interstitial H near the interface of SiO2 on the polar faces of GaN, 1.5 Å into the amorphous SiO2 from interface 1, the Ga face, (0001), of GaN against SiO2, bonded to 1 O at charge +1, bonded to 1 Ga at charge -1 by HSE06 (remark: one site in one model; a metastable level; the H stays a proton, with its electrons on the stack's own atoms; this method missed its lab check) => vertical level above valence band of GaN (charge 0 to +1) 1.72 eV, relaxation energy after the vertical transition (charge 0 to +1) 1.26 eV, mass-weighted displacement ΔQ between the charge states (+1/0) 4.3 amu^½ Å